Computed values

palladium silicide (Pd5Si) (space group Cmcm), V_Si (q = 0) center, 36-site supercell, μ_Si at the Si-rich limit by DFT (PBEsol) -> E_form 2.8 eV